Calculated properties

Within transition-state theory on rev-vdW-DF2//r2SCAN+rVV10, MoOCl4 adsorbed on a full inhibitor layer of aniline (bound by aniline → C6H6N* + ½ H2; 4.5 per nm²), less one molecule per cell, on bare TiN(100) (1.78 nm² cell, gas at 10 Pa) (remark: not checked against measurements; with estimated vibrations) is found to have a log10(equilibrium coverage) of the molecularly adsorbed species at 400 °C, as a fraction of sites and with reactions neglected of 0.0. H2 adsorbed on clean (100) facet of Cu (1.01 nm² cell, gas at 10 Pa) was studied in transition-state theory on optB88-vdW//r2SCAN+rVV10 (remark: not checked against measurements), where its log10(equilibrium coverage) of the molecularly adsorbed species at 250 °C, as a fraction of sites and with reactions neglected equals -10.3. (1-ethyl-1,4-cyclohexadiene)(ethylbenzene)ruthenium adsorbed on a full inhibitor layer of bis(dimethylamino)dimethylsilane (bound by SiMe2(NMe2)2 + H* → SiC4H12N* + C2H7N; 2.1 per nm²) on amorphous SiO$_2$ film surface with an areal OH density of 4.1/nm² (1.45 nm² cell, gas at 10 Pa) was studied in transition-state theory on r2SCAN+rVV10 (remark: not checked against measurements; one patch of a glass that a learned potential made; the slab has a lower form; with estimated vibrations), where its log10(equilibrium coverage) of the molecularly adsorbed species at 250 °C, as a fraction of sites and with reactions neglected equals -7.8. Tetrakis(dimethylamido)hafnium adsorbed on a full inhibitor layer of methanesulfonic acid (bound by MeSO3H + NH2* → CH3SO3* + NH3; 3.4 per nm²) on amorphous Si$_3$N$_4$, surface groups: 4.3 NH$_2$/nm² + 4.3 NH/nm² (1.16 nm² cell, gas at 10 Pa) was studied in transition-state theory on ωB97M-V//r2SCAN+rVV10 (remark: not checked against measurements; one patch of a glass that a learned potential made; the slab has a lower form; with estimated vibrations), where its log10(equilibrium coverage) of the molecularly adsorbed species at 250 °C, as a fraction of sites and with reactions neglected equals -10.9. Aniline adsorbed on amorphous Al$_2$O$_3$ film surface with an areal OH density of 7.2/nm² (1.11 nm² cell, gas at 10 Pa) was studied in transition-state theory on ωB97M-V//r2SCAN+rVV10 (remark: not checked against measurements; one patch of a glass that a learned potential made; the slab has a lower form), where its log10(equilibrium coverage) of the molecularly adsorbed species at 250 °C, as a fraction of sites and with reactions neglected equals -0.3. Tetrakis(ethylmethylamido)hafnium adsorbed on a full inhibitor layer of acetylacetone (enol) (bound by Hacac → C5H7O2* + ½ H2; 2.7 per nm²), less one molecule per cell, on clean (110) facet of W (1.48 nm² cell, gas at 10 Pa) was studied in transition-state theory on r2SCAN+rVV10 (remark: not checked against measurements; with estimated vibrations), where its log10(equilibrium coverage) of the molecularly adsorbed species at 250 °C, as a fraction of sites and with reactions neglected equals -7.1. Tricarbonyl(trimethylenemethane)ruthenium adsorbed on a full inhibitor layer of butanethiol (bound by BuSH + OH* → C4H9S* + H2O; 3.1 per nm²), less one molecule per cell, on amorphous Ta2O5 with 4.7 OH per nm² (1.27 nm² cell, gas at 10 Pa) was studied in transition-state theory on ωB97M-V//r2SCAN+rVV10 (remark: not checked against measurements; one patch of a glass that a learned potential made; the slab has a lower form; with estimated vibrations), where its log10(equilibrium coverage) of the molecularly adsorbed species at 250 °C, as a fraction of sites and with reactions neglected equals -4.3. Within transition-state theory on rev-vdW-DF2//r2SCAN+rVV10, H2O adsorbed on a full inhibitor layer of hexanethiol (bound by HexSH → C6H13S* + ½ H2; 5.7 per nm²) on clean (0001) facet of Ru (1.57 nm² cell, gas at 10 Pa) (remark: r2SCAN+rVV10 missed its lab check on layers' densities and losses) is found to have a log10(equilibrium coverage) of the molecularly adsorbed species at 250 °C, as a fraction of sites and with reactions neglected of -9.4. Tetrakis(dimethylamido)molybdenum adsorbed on a full inhibitor layer of bis(dimethylamino)dimethylsilane (bound by SiMe2(NMe2)2 → SiC6H17N2* + ½ H2; 2.0 per nm²) on clean (110) facet of Mo (1.54 nm² cell, gas at 10 Pa) was studied in transition-state theory on rev-vdW-DF2//r2SCAN+rVV10 (remark: not checked against measurements; its electronic state is in doubt; with estimated vibrations), where its log10(equilibrium coverage) of the molecularly adsorbed species at 250 °C, as a fraction of sites and with reactions neglected equals -11.1. Tricarbonyl(trimethylenemethane)ruthenium adsorbed on a full inhibitor layer of bis(dimethylamino)dimethylsilane (bound by SiMe2(NMe2)2 + H* → SiC4H12N* + C2H7N; 1.7 per nm²) on amorphous HfO$_2$ film surface with an areal OH density of 6.7/nm² (1.19 nm² cell, gas at 10 Pa) was studied in transition-state theory on rev-vdW-DF2//r2SCAN+rVV10 (remark: not checked against measurements; one patch of a glass that a learned potential made; with estimated vibrations), where its log10(equilibrium coverage) of the molecularly adsorbed species at 250 °C, as a fraction of sites and with reactions neglected equals -10.7.